First-principles data

Formula, Symmetry, Functional, Result
Nb2Rh2GaSb, I-42d, r²SCAN shifted to the HSE06 gap, zero-frequency electronic refractive index 4.43; optical permittivity ε_opt 19.6; index of refraction n for 589 nm light 6.18; optical anisotropy Δn in the long-wavelength limit 0.000; birefringence value (Δn) at λ = 589 nm 0.227; lowest photon energy with direct absorption coefficient α_dir ≥ 1 μm⁻¹ 1.25 eV
Tl2SnCl4F2, "C2/m, monoclinic", r²SCAN+rVV10 shifted to the HSE06 gap, zero-frequency electronic refractive index 1.89; optical permittivity ε_opt 3.58; index of refraction n for 589 nm light 1.93; optical anisotropy Δn in the long-wavelength limit 0.029; birefringence value (Δn) at λ = 589 nm 0.030; Abbe number 30
Sr4BiTe2Br, "I4/mmm, tetragonal", r²SCAN+rVV10 shifted to the HSE06 gap, zero-frequency electronic refractive index 2.48; optical permittivity ε_opt 6.16; index of refraction n for 589 nm light 2.85; optical anisotropy Δn in the long-wavelength limit 0.057; birefringence value (Δn) at λ = 589 nm 0.063; lowest photon energy with direct absorption coefficient α_dir ≥ 1 μm⁻¹ 1.63 eV
FrCeAgS3, "Cmcm, orthorhombic", r²SCAN+rVV10 shifted to the HSE06 gap, zero-frequency electronic refractive index 2.46; optical permittivity ε_opt 6.03; index of refraction n for 589 nm light 3.05; optical anisotropy Δn in the long-wavelength limit 0.333; birefringence value (Δn) at λ = 589 nm 0.966; lowest photon energy with direct absorption coefficient α_dir ≥ 1 μm⁻¹ 2.04 eV
Li2NiMn2O6, "Cmce, orthorhombic", r²SCAN+U shifted to the HSE06 gap, zero-frequency electronic refractive index 2.21; optical permittivity ε_opt 4.89; index of refraction n for 589 nm light 2.32; optical anisotropy Δn in the long-wavelength limit 0.266; birefringence value (Δn) at λ = 589 nm 0.314; Abbe number 14
C17H11BrN2, "P-1, triclinic", r²SCAN+rVV10 shifted to the HSE06 gap, zero-frequency electronic refractive index 1.99; optical permittivity ε_opt 3.95; index of refraction n for 589 nm light 2.17; optical anisotropy Δn in the long-wavelength limit 0.563; birefringence value (Δn) at λ = 589 nm 0.725; lowest photon energy with direct absorption coefficient α_dir ≥ 1 μm⁻¹ 2.43 eV
bismuth pentafluoride (BiF5), "C2/c, monoclinic", r²SCAN+rVV10 shifted to the HSE06 gap, zero-frequency electronic refractive index 1.64; optical permittivity ε_opt 2.69; index of refraction n for 589 nm light 1.67; optical anisotropy Δn in the long-wavelength limit 0.098; birefringence value (Δn) at λ = 589 nm 0.108; Abbe number 30
K2BC3N3, Fdd2, r²SCAN shifted to the HSE06 gap, zero-frequency electronic refractive index 1.80; optical permittivity ε_opt 3.24; index of refraction n for 589 nm light 1.89; optical anisotropy Δn in the long-wavelength limit 0.277; birefringence value (Δn) at λ = 589 nm 0.342; Abbe number 11
Li2ScPuS4, "P2/m, monoclinic", r²SCAN shifted to the HSE06 gap, zero-frequency electronic refractive index 2.55; optical permittivity ε_opt 6.51; index of refraction n for 589 nm light 2.83; optical anisotropy Δn in the long-wavelength limit 0.316; birefringence value (Δn) at λ = 589 nm 0.632; lowest photon energy with direct absorption coefficient α_dir ≥ 1 μm⁻¹ 1.67 eV
C20H16O2, "P-1, triclinic", r²SCAN+rVV10 shifted to the HSE06 gap, zero-frequency electronic refractive index 1.90; optical permittivity ε_opt 3.60; index of refraction n for 589 nm light 2.01; optical anisotropy Δn in the long-wavelength limit 0.384; birefringence value (Δn) at λ = 589 nm 0.519; Abbe number 8.0
Rb3Nd2DySe6, "C2/m, monoclinic", r²SCAN+rVV10 shifted to the HSE06 gap, zero-frequency electronic refractive index 2.27; optical permittivity ε_opt 5.17; index of refraction n for 589 nm light 2.43; optical anisotropy Δn in the long-wavelength limit 0.120; birefringence value (Δn) at λ = 589 nm 0.168; Abbe number 10
CH3Cl3Sn, "Pnma, orthorhombic", r²SCAN+rVV10 shifted to the HSE06 gap, zero-frequency electronic refractive index 1.73; optical permittivity ε_opt 2.98; index of refraction n for 589 nm light 1.76; optical anisotropy Δn in the long-wavelength limit 0.026; birefringence value (Δn) at λ = 589 nm 0.032; Abbe number 34
Fr4OsO4, "I4/m, tetragonal", r²SCAN+rVV10 shifted to the HSE06 gap, zero-frequency electronic refractive index 2.03; optical permittivity ε_opt 4.12; index of refraction n for 589 nm light 2.11; optical anisotropy Δn in the long-wavelength limit 0.119; birefringence value (Δn) at λ = 589 nm 0.109; lowest photon energy with direct absorption coefficient α_dir ≥ 1 μm⁻¹ 2.83 eV
KHg2PdF8, "P-1, triclinic", r²SCAN shifted to the HSE06 gap, zero-frequency electronic refractive index 1.69; optical permittivity ε_opt 2.87; index of refraction n for 589 nm light 1.73; optical anisotropy Δn in the long-wavelength limit 0.147; birefringence value (Δn) at λ = 589 nm 0.155; Abbe number 25
Tl2SeS4, "C2/m, monoclinic", r²SCAN+rVV10 shifted to the HSE06 gap, zero-frequency electronic refractive index 3.35; optical permittivity ε_opt 11.2; index of refraction n for 589 nm light 4.52; optical anisotropy Δn in the long-wavelength limit 0.870; birefringence value (Δn) at λ = 589 nm 2.040; lowest photon energy with direct absorption coefficient α_dir ≥ 1 μm⁻¹ 1.48 eV
rubidium beryllium phosphate (RbBePO4), "Pna21, orthorhombic", r²SCAN shifted to the HSE06 gap, zero-frequency electronic refractive index 1.57; optical permittivity ε_opt 2.45; index of refraction n for 589 nm light 1.57; optical anisotropy Δn in the long-wavelength limit 0.009; birefringence value (Δn) at λ = 589 nm 0.009; Abbe number 90
SbTeCl, "P63mc, hexagonal", r²SCAN shifted to the HSE06 gap + SOC, zero-frequency electronic refractive index 3.21; optical permittivity ε_opt 10.3; index of refraction n for 589 nm light 4.02; optical anisotropy Δn in the long-wavelength limit 0.411; birefringence value (Δn) at λ = 589 nm 0.911; lowest photon energy with direct absorption coefficient α_dir ≥ 1 μm⁻¹ 1.45 eV
In2NpBr8, C2/m, r²SCAN+rVV10 shifted to the HSE06 gap, zero-frequency electronic refractive index 1.95; optical permittivity ε_opt 3.80; index of refraction n for 589 nm light 2.04; optical anisotropy Δn in the long-wavelength limit 0.207; birefringence value (Δn) at λ = 589 nm 0.275; lowest photon energy with direct absorption coefficient α_dir ≥ 1 μm⁻¹ 2.65 eV
Ca2MgMnSe4, "P2/m, monoclinic", r²SCAN shifted to the HSE06 gap, zero-frequency electronic refractive index 2.35; optical permittivity ε_opt 5.52; index of refraction n for 589 nm light 2.46; optical anisotropy Δn in the long-wavelength limit 0.007; birefringence value (Δn) at λ = 589 nm 0.010; Abbe number 17
Zn3TeS2, Cc, r²SCAN shifted to the HSE06 gap, zero-frequency electronic refractive index 2.47; optical permittivity ε_opt 6.09; index of refraction n for 589 nm light 2.62; optical anisotropy Δn in the long-wavelength limit 0.007; birefringence value (Δn) at λ = 589 nm 0.017; lowest photon energy with direct absorption coefficient α_dir ≥ 1 μm⁻¹ 2.74 eV
FrP3O8, "P-3, trigonal", r²SCAN shifted to the HSE06 gap, zero-frequency electronic refractive index 1.62; optical permittivity ε_opt 2.63; index of refraction n for 589 nm light 1.63; optical anisotropy Δn in the long-wavelength limit 0.018; birefringence value (Δn) at λ = 589 nm 0.019; Abbe number 81
Cm2CF2, P-3m1, r²SCAN shifted to the HSE06 gap, zero-frequency electronic refractive index 2.70; optical permittivity ε_opt 7.28; index of refraction n for 589 nm light 3.35; optical anisotropy Δn in the long-wavelength limit 0.276; birefringence value (Δn) at λ = 589 nm 0.674; lowest photon energy with direct absorption coefficient α_dir ≥ 1 μm⁻¹ 1.75 eV
K6(SeO5)(SeO4), "P41212, tetragonal", r²SCAN shifted to the HSE06 gap, zero-frequency electronic refractive index 1.63; optical permittivity ε_opt 2.65; index of refraction n for 589 nm light 1.64; optical anisotropy Δn in the long-wavelength limit 0.009; birefringence value (Δn) at λ = 589 nm 0.010; Abbe number 49
CaCuAs2O7, "P21/c, monoclinic", r²SCAN shifted to the HSE06 gap, zero-frequency electronic refractive index 1.75; optical permittivity ε_opt 3.06; index of refraction n for 589 nm light 1.77; optical anisotropy Δn in the long-wavelength limit 0.089; birefringence value (Δn) at λ = 589 nm 0.102; Abbe number 43
CsThTe2Br, "P21/m, monoclinic", r²SCAN+rVV10 shifted to the HSE06 gap, zero-frequency electronic refractive index 2.31; optical permittivity ε_opt 5.35; index of refraction n for 589 nm light 2.57; optical anisotropy Δn in the long-wavelength limit 0.301; birefringence value (Δn) at λ = 589 nm 0.508; lowest photon energy with direct absorption coefficient α_dir ≥ 1 μm⁻¹ 2.39 eV
C15H12N4O2, "P-1, triclinic", r²SCAN+rVV10 shifted to the HSE06 gap, zero-frequency electronic refractive index 1.98; optical permittivity ε_opt 3.93; index of refraction n for 589 nm light 2.17; optical anisotropy Δn in the long-wavelength limit 0.827; birefringence value (Δn) at λ = 589 nm 1.181; lowest photon energy with direct absorption coefficient α_dir ≥ 1 μm⁻¹ 2.86 eV
LaGeSbO6, "P312, trigonal", r²SCAN shifted to the HSE06 gap, zero-frequency electronic refractive index 1.87; optical permittivity ε_opt 3.50; index of refraction n for 589 nm light 1.90; optical anisotropy Δn in the long-wavelength limit 0.015; birefringence value (Δn) at λ = 589 nm 0.016; Abbe number 48
Te4O9, "R-3, rhombohedral", r²SCAN+rVV10 shifted to the HSE06 gap, zero-frequency electronic refractive index 2.14; optical permittivity ε_opt 4.59; index of refraction n for 589 nm light 2.22; optical anisotropy Δn in the long-wavelength limit 0.206; birefringence value (Δn) at λ = 589 nm 0.246; Abbe number 20
NaPuCl6, "P-31m, trigonal", r²SCAN+rVV10 shifted to the HSE06 gap, zero-frequency electronic refractive index 1.89; optical permittivity ε_opt 3.57; index of refraction n for 589 nm light 2.08; optical anisotropy Δn in the long-wavelength limit 0.068; birefringence value (Δn) at λ = 589 nm 0.196; lowest photon energy with direct absorption coefficient α_dir ≥ 1 μm⁻¹ 2.30 eV
KOsONCl5, "P21/m, monoclinic", r²SCAN+rVV10 shifted to the HSE06 gap, zero-frequency electronic refractive index 2.06; optical permittivity ε_opt 4.26; index of refraction n for 589 nm light 2.34; optical anisotropy Δn in the long-wavelength limit 0.170; birefringence value (Δn) at λ = 589 nm 0.805; lowest photon energy with direct absorption coefficient α_dir ≥ 1 μm⁻¹ 2.04 eV
VPS4, "C2/m, monoclinic", r²SCAN+rVV10 shifted to the HSE06 gap, zero-frequency electronic refractive index 2.60; optical permittivity ε_opt 6.77; index of refraction n for 589 nm light 2.89; optical anisotropy Δn in the long-wavelength limit 0.479; birefringence value (Δn) at λ = 589 nm 0.642; lowest photon energy with direct absorption coefficient α_dir ≥ 1 μm⁻¹ 1.94 eV
SrCuPS4, "I-4, tetragonal", r²SCAN+rVV10 shifted to the HSE06 gap, zero-frequency electronic refractive index 2.27; optical permittivity ε_opt 5.17; index of refraction n for 589 nm light 2.40; optical anisotropy Δn in the long-wavelength limit 0.201; birefringence value (Δn) at λ = 589 nm 0.226; Abbe number 13